First-principles data

low-density amorphous InGaZnO<sub>4</sub> (4.75 g/cm³), O atom (bonded to 2 In and 1 Ga; 2.57 Å from the defect) at an O vacancy holding one H (charge -1; as H on metal; the missing O was bonded to 2 In and 1 Ga; nearest metals Ga at 1.7 Å, In at 2.6 Å, Ga at 3.2 Å, Zn at 3.3 Å and In at 3.5 Å) by LAK on r2SCAN geometries (remark: such values missed their lab check; a learned potential made the glass; it may ionize in a larger cell; metals trap two of the electrons, and in HSE06 such forms are almost never as stable as charge +1) => quadrupole coupling C_Q of ¹⁷O 4.75 MHz